r2SCAN on HSE06 geometries predicts that As on Si's site next to a vacancy of Si in diamond cubic Si (Fd-3m) (charge 0, spin 1/2, about Cs symmetry, nucleus: Si with 4 Si at 2.36 Å, 3.82 Å from the atom with the most spin) has an integrated spin magnetization in the atom's Voronoi volume of 0.037 electrons.
r2SCAN on HSE06 geometries gives V$_{C}$ in 3C-SiC (F-43m) (3C polytype, charge +1, spin 1/2, about Cs symmetry, nucleus: Si with 4 C at 1.87 to 1.88 Å, 4.5 Å from the atom with the most spin, mean of 4 alike) an integrated spin magnetization in the atom's Voronoi volume of 0.004 electrons.